Simulation summary

We ran r2SCAN meta-GGA on a ZnSiAsP(20-1) slab [Cc, monoclinic] (ZnP-terminated, with SiAs beneath, from the bulk band edges) and found that its electron affinity is 3.90 eV.